[r2SCAN] As2CuNi [P-3m1, No. 164]: unscreened free-electron (Drude) plasma energy = 6.03 eV, minimum Drude plasma frequency over polarization directions = 5.01 eV, lowest-energy plasmon = 18.87 eV, LSPR quality factor −ε′/ε″ (λ = 633 nm) = 0.78, solar absorptance αs (opaque) = 31 %, T_vis of a 10 nm film = 22 %
[r2SCAN] Pt6SnTe2 [I4mm, No. 107]: unscreened free-electron (Drude) plasma energy = 2.85 eV, minimum Drude plasma frequency over polarization directions = 1.15 eV, lowest-energy plasmon = 14.46 eV, solar absorptance αs (opaque) = 42 %, T_vis of a 10 nm film = 18 %, energy width ΔE of the hyperbolic window = 0.00 eV
[r2SCAN+rVV10] La4GeTe2Se [P2/m]: unscreened free-electron (Drude) plasma energy = 3.24 eV, minimum Drude plasma frequency over polarization directions = 2.91 eV, lowest-energy plasmon = 1.22 eV, transparency window width above the plasmon energy = 0.00 eV, solar absorptance αs (opaque) = 64 %, T_vis of a 10 nm film = 55 %
[r2SCAN+rVV10] Ca2AuBi [P4/mmm]: unscreened free-electron (Drude) plasma energy = 4.25 eV, minimum Drude plasma frequency over polarization directions = 2.33 eV, lowest-energy plasmon = 11.18 eV, LSPR quality factor −ε′/ε″ (λ = 633 nm) = 0.52, solar absorptance αs (opaque) = 38 %, T_vis of a 10 nm film = 32 %
[r2SCAN] FeLaSn3 [I4mm, No. 107]: unscreened free-electron (Drude) plasma energy = 3.34 eV, minimum Drude plasma frequency over polarization directions = 3.08 eV, lowest-energy plasmon = 13.56 eV, solar absorptance αs (opaque) = 43 %, T_vis of a 10 nm film = 20 %, energy width ΔE of the hyperbolic window = 0.00 eV
[r2SCAN+rVV10] La3NZn [P4/mbm, No. 127]: unscreened free-electron (Drude) plasma energy = 3.65 eV, minimum Drude plasma frequency over polarization directions = 3.13 eV, lowest-energy plasmon = 11.48 eV, LSPR quality factor −ε′/ε″ (λ = 633 nm) = 0.31, solar absorptance αs (opaque) = 42 %, T_vis of a 10 nm film = 32 %
[r2SCAN] Ag2Au3Pd3 [Immm, No. 71]: unscreened free-electron (Drude) plasma energy = 5.26 eV, minimum Drude plasma frequency over polarization directions = 4.89 eV, LSPR quality factor −ε′/ε″ (λ = 633 nm) = 0.45, solar absorptance αs (opaque) = 35 %, T_vis of a 10 nm film = 30 %, energy width ΔE of the hyperbolic window = 0.00 eV
[r2SCAN] AlCu4SiSr2 [P-3m1, No. 164]: unscreened free-electron (Drude) plasma energy = 4.84 eV, minimum Drude plasma frequency over polarization directions = 2.29 eV, lowest-energy plasmon = 11.77 eV, LSPR quality factor −ε′/ε″ (λ = 633 nm) = 0.75, solar absorptance αs (opaque) = 39 %, T_vis of a 10 nm film = 45 %
[r2SCAN] Ba2InSn3 [Fmmm, No. 69]: unscreened free-electron (Drude) plasma energy = 3.42 eV, minimum Drude plasma frequency over polarization directions = 1.82 eV, lowest-energy plasmon = 10.22 eV, solar absorptance αs (opaque) = 50 %, T_vis of a 10 nm film = 32 %, energy width ΔE of the hyperbolic window = 0.00 eV
[r2SCAN] CuIr5Zn6 [Cmmm, No. 65]: unscreened free-electron (Drude) plasma energy = 5.19 eV, minimum Drude plasma frequency over polarization directions = 4.33 eV, lowest-energy plasmon = 19.93 eV, LSPR quality factor −ε′/ε″ (λ = 633 nm) = 0.26, solar absorptance αs (opaque) = 37 %, T_vis of a 10 nm film = 28 %
[r2SCAN+rVV10] CuPtTe4 [P2/m, No. 10]: unscreened free-electron (Drude) plasma energy = 3.88 eV, minimum Drude plasma frequency over polarization directions = 2.68 eV, lowest-energy plasmon = 17.75 eV, LSPR quality factor −ε′/ε″ (λ = 633 nm) = 0.09, solar absorptance αs (opaque) = 43 %, T_vis of a 10 nm film = 27 %
[r2SCAN] CuTa2 [I4/mcm, No. 140]: unscreened free-electron (Drude) plasma energy = 3.63 eV, minimum Drude plasma frequency over polarization directions = 3.52 eV, lowest-energy plasmon = 19.89 eV, LSPR quality factor −ε′/ε″ (λ = 633 nm) = 0.11, solar absorptance αs (opaque) = 39 %, T_vis of a 10 nm film = 21 %